Formula & Symmetry & Case & Theory & Remark & Result \\
\hline
Ni$_2$Al$_3$ & P$\bar{3}$m1 & freestanding 1-nm-thick (11$\bar{2}$0)-oriented thin film, conduction along [1$\bar{1}$00] at 300 K, 5 atomic planes thick & DFT (r2SCAN) & not checked against measurements & conductance per unit width in the ballistic limit 7.45 G₀/nm; ballistic conductance per unit area 0.577 ×10¹⁵ S/m²; specific ballistic conductance (G/A) divided by its bulk value 1.00; (σ/τ)/(σ/τ)_bulk at equal constant τ 0.621 \\
amorphous gallium zinc oxide with an atomic Ga:Zn ratio of 2:1 & - & Ga atom (bonded to 4 O; 3.32 Å from the defect) at an O vacancy holding two H (charge 0; as two H on metals; the missing O was bonded to 2 Ga and 1 Zn; nearest metals Ga at 2.0 Å, Zn at 2.0 Å, Ga at 2.3 Å, Ga at 3.2 Å and Ga at 3.2 Å) & HSE06 on r2SCAN geometries & such values missed their lab check; a learned potential made the glass & ⁷¹Ga quadrupolar coupling constant C_Q -17.0 MHz \\
hexagonal lanthanum oxide & P$\bar{3}$m1 & $\mathrm{Y_{La}}$-$\mathrm{Ge_{La}}$ pair, energetically preferred configuration in each charge state & DFT (r2SCAN) & not checked against measurements & minimum eigenvalue of the elastic dipole tensor P(q = +1), electron chemical potential at the VBM (positive for a defect that expands the host) -17.0 eV; intermediate principal component of the defect elastic dipole in charge state +1, Fermi energy at the valence-band maximum, positive for a defect that expands the host -14.6 eV; most positive principal value of the elastic dipole tensor for charge state +1, Fermi level pinned at the VBM (positive for an expansive defect) 2.8 eV \\
a-In–Ga–Zn–O with cation ratio In:Ga:Zn = 2:1:2 & - & O atom (neighbours Ga at 1.88 Å (which has 4 O), Zn at 1.92 Å (3 O), In at 2.06 Å (4 O); 2.83 Å from the defect) at an O vacancy (charge +2; the missing O was bonded to 2 In and 1 Zn; nearest metals In at 2.2 Å, In at 2.3 Å, Zn at 2.5 Å, Zn at 2.9 Å and Ga at 3.5 Å), broadening width 1 eV, energies corrected to reproduce the experimental peak in ZnO & r2SCAN with half a core hole & not checked against measurements; a learned potential made the glass & X-ray absorption cross-section σ at O K-edge peak 1 of 2 1.20 Mb; O K-edge absorption cross section at the 2nd of 2 peaks 0.43 Mb \\